[PBEsol on HSE06 geometries] m-HfO2, oxygen vacancy (VO), charge +1, spin 1/2, on the O site with 3 Hf at a mean 2.08 Å, about C1 symmetry, nucleus: Hf with 7 O at 2.04 to 2.24 Å, 6.25 Å from the atom with the most spin (remark: hardly checked against measurements for such a metal; the orbital term is left out, and may be large; the isotropic part lacks core polarization): isotropic ¹⁷⁷Hf hyperfine coupling a = 13.5 MHz, axial ¹⁷⁷Hf hyperfine coupling b (A∥ = a + 2b) = 0.53 MHz